First-principles data

gaseous Si(SiMe3)F3⁻, doublet, anion of: trifluoro(trimethylsilyl)silane
functional: ωB97X-D3(BJ)
remark: the ion is at best metastable
largest F-Si-Si angle (at the central atom): 161 degrees